DFT results

1. LaF3(0001), reaction La* + 3 F* + CH4(g) → La vacancy + LaF2(CH3)(g) + HF(g) at a top La atom (originally bonded to 9 F), surface unit cell of 1.33 nm²: r2SCAN+rVV10 (remark: this method missed its lab check on which materials etch) overall reaction energy per atom removed 9.17 eV
2. ZnF2(110), reaction Zn* + 2 F* + 2 Ga(NMe2)3(g) → Zn vacancy + Zn(NMe2)2(g) + 2 GaF(NMe2)2(g) at a top Zn atom (originally bonded to 5 F), surface unit cell of 1.65 nm²: RPBE//r2SCAN+rVV10 (remark: r2SCAN+rVV10 missed its lab check on which materials etch) overall reaction energy per atom removed 1.36 eV
3. (100)-oriented β-ZrF4 surface, reaction Zr* + 4 F* + 3 SiH4(g) → Zr vacancy + ZrH3F(g) + 3 SiH3F(g) at a top Zr atom (originally bonded to 6 F), surface unit cell of 1.54 nm²: r2SCAN+rVV10 (remark: this method missed its lab check on which materials etch) overall reaction energy per atom removed 7.08 eV
4. amorphous ZrF4 model, reaction Zr* + 4 F* + CH4(g) → Zr vacancy + ZrF3(CH3)(g) + HF(g) at a top Zr atom (originally bonded to 6 F), surface unit cell of 1.39 nm²: RPBE//r2SCAN+rVV10 (remark: r2SCAN+rVV10 missed its lab check on which materials etch; one site of one small amorphous model) overall reaction energy per atom removed 3.66 eV
5. amorphous HfO2 film surface carrying 6.7 fluorine atoms per nm², reaction Hf* + 4 F* + HCl(g) → Hf vacancy + HfF3Cl(g) + HF(g) at a top Hf atom (originally bonded to 5 F and 1 O), surface unit cell of 1.19 nm²: r2SCAN+rVV10 (remark: this method missed its lab check on which materials etch; one patch of a glass that a learned potential made; the surface is metastable, as it has a lower form) overall reaction energy per atom removed 4.49 eV
6. clean (010) facet of β-Ga2O3, reaction Ga* + 3 HCl(g) + pyridine(g) → Ga vacancy holding 3 H + GaCl3(py)(g) (py = pyridine) at a top Ga atom (originally bonded to 3 O), surface unit cell of 1.37 nm²: RPBE//r2SCAN+rVV10 (remark: not checked against measurements; the surface is metastable, as it has a lower form) overall reaction energy per atom removed -4.98 eV
7. fluorinated α-Al2O3(0001) with 15.3 F/nm², reaction Al* + 3 F* + 2 SiCl4(g) → Al vacancy + AlFCl2(g) + 2 SiFCl3(g) at a top Al atom (originally bonded to 3 O and 3 F), surface unit cell of 1.37 nm²: rev-vdW-DF2//r2SCAN+rVV10 (remark: r2SCAN+rVV10 missed its lab check on which materials etch) overall reaction energy per atom removed 3.53 eV
8. Cu2O (bulk) (space group Pn-3m), etch reaction 1/2 Cu2O(s) + HCOOH(g) → Cu(HCOO)(g) + 0.5 H2O(g): rev-vdW-DF2//r2SCAN+rVV10 (remark: only r2SCAN+rVV10 has a lab check's verdict) overall reaction energy per atom removed 2.26 eV
9. HfO2 (bulk) (space group P21/c), etch reaction HfO2(s) + 4 Hacac(g) → Hf(acac)4(g) + 2 H2O(g): HSE06-D3(BJ)//r2SCAN+rVV10 (remark: only r2SCAN+rVV10 has a lab check's verdict) overall reaction energy per atom removed 0.32 eV
10. surface site with coordination number 5 on α-AlF3(01-12), reaction Al* + 3 F* + 2 Hacac(g) → Al vacancy + AlF(acac)2(g) + 2 HF(g) at a top Al atom (originally bonded to 5 F), surface unit cell of 1.92 nm²: ωB97M-V//r2SCAN+rVV10 (remark: r2SCAN+rVV10 missed its lab check on which materials etch) overall reaction energy per atom removed 4.28 eV
11. YF3(010), reaction Y* + 3 F* + Al(CH3)3(g) → Y vacancy + YF2(CH3)(g) + AlF(CH3)2(g) at a top Y atom (originally bonded to 8 F), 1.66 nm² cell: RPBE//r2SCAN+rVV10 (remark: r2SCAN+rVV10 missed its lab check on which materials etch) overall reaction energy per atom removed 4.10 eV
12. amorphous AlOF model, reaction Al* + 3 F* + 2 Ga(NMe2)3(g) → Al vacancy + AlF(NMe2)2(g) + 2 GaF(NMe2)2(g) at a top Al atom (originally bonded to 4 F and 2 O), reconstructed surface, 1.39 nm² cell: ωB97M-V//r2SCAN+rVV10 (remark: r2SCAN+rVV10 missed its lab check on which materials etch; one site of one small amorphous model) overall reaction energy per atom removed 5.95 eV
13. Cu(111) surface with an adatom, reaction Cu* + Hhfac(g) → Cu(hfac)(g) + 0.5 H2(g) at the added Cu atom (originally bonded to 3 Cu), surface unit cell of 1.37 nm²: RPBE//r2SCAN+rVV10 (remark: not checked against measurements) overall reaction energy per atom removed 1.02 eV
14. rutile SnO2(110) fluorinated to a coverage of 9.3 F atoms/nm², reaction Sn* + 4 F* + 2 Sn(acac)2(g) → Sn vacancy + SnF2(acac)2(g) + 2 SnF(acac)(g) at a top Sn atom (originally bonded to 5 O and 1 F), surface unit cell of 1.29 nm²: rev-vdW-DF2//r2SCAN+rVV10 (remark: r2SCAN+rVV10 missed its lab check on which materials etch; sensitive to the slab's thickness) overall reaction energy per atom removed 3.41 eV
15. MgCl2(10-14), reaction Mg* + 2 Cl* + HNMe2(g) → Mg vacancy + MgCl(NMe2)(g) + HCl(g) at a top Mg atom (originally bonded to 5 Cl), surface unit cell of 1.56 nm²: ωB97M-V//r2SCAN+rVV10 (remark: r2SCAN+rVV10 missed its lab check on which materials etch) overall reaction energy per atom removed 5.01 eV
16. ScF3(100) (6-fold coordinated site), reaction Sc* + 3 F* + 2 SiCl4(g) → Sc vacancy + ScFCl2(g) + 2 SiFCl3(g) at a top Sc atom (originally bonded to 6 F), surface unit cell of 1.62 nm²: rev-vdW-DF2//r2SCAN+rVV10 (remark: r2SCAN+rVV10 missed its lab check on which materials etch; includes a rearrangement of the surface; the vacancy's form may be peculiar to r2SCAN+rVV10) overall reaction energy per atom removed 3.72 eV